DFT results

an estimate of Ce³⁺'s light (r2SCAN+U ΔSCF and a learned potential's force constants) run on AlGdF6 (space group Fm-3m, #225) finished: estimated Stokes shift of Ce³⁺ = 0.14 eV, estimated width of each of Ce³⁺'s two emission bands at 300 K = 154 meV
an estimate of Ce³⁺'s light (r2SCAN+U ΔSCF and a learned potential's force constants) run on La4CaSi3O13 (space group P6_3, #173) finished: estimated Stokes shift of Ce³⁺ = 0.29 eV, estimated width of each of Ce³⁺'s two emission bands at 300 K = 221 meV
an estimate of Ce³⁺'s light (r2SCAN+U ΔSCF and a learned potential's force constants) run on AlYO3 (space group Pnma, #62) finished: estimated Stokes shift of Ce³⁺ = 0.18 eV, estimated width of each of Ce³⁺'s two emission bands at 300 K = 175 meV
an estimate of Ce³⁺'s light (r2SCAN+U ΔSCF and a learned potential's force constants) run on ZnLuKSe3 (space group Cmcm, #63) finished: estimated Stokes shift of Ce³⁺ = 0.10 eV, estimated width of each of Ce³⁺'s two emission bands at 300 K = 124 meV
an estimate of Ce³⁺'s light (r2SCAN+U ΔSCF and a learned potential's force constants) run on MgGdCsS3 (space group Cmcm, #63) finished: estimated Stokes shift of Ce³⁺ = 0.15 eV, estimated width of each of Ce³⁺'s two emission bands at 300 K = 154 meV
an estimate of Ce³⁺'s light (r2SCAN+U ΔSCF and a learned potential's force constants) run on GdClF2 (space group Cmcm, #63) finished: estimated Stokes shift of Ce³⁺ = 0.33 eV, estimated width of each of Ce³⁺'s two emission bands at 300 K = 228 meV
an estimate of Ce³⁺'s light (r2SCAN+U ΔSCF and a learned potential's force constants) run on Ga3Sr3SbSi2O14 (space group P321, #150) finished: estimated Stokes shift of Ce³⁺ = 0.39 eV, estimated width of each of Ce³⁺'s two emission bands at 300 K = 253 meV
an estimate of Ce³⁺'s light (r2SCAN+U ΔSCF and a learned potential's force constants) run on HeLu2Hf2O7 (space group Fd-3m, #227) finished: estimated Stokes shift of Ce³⁺ = 0.19 eV, estimated width of each of Ce³⁺'s two emission bands at 300 K = 170 meV